Simulation summary

We ran r2SCAN on TaCoIrCu (F-43m) and found that its Cu 3d orbital occupancy per atom is 9.7 and its centre of gravity of the occupied Cu 3d states with respect to the Fermi energy is -2.63 eV.
We ran r2SCAN on Y2MgRu5B2 (P4/mbm) and found that its volume per atom is 14.5 Å³ per atom.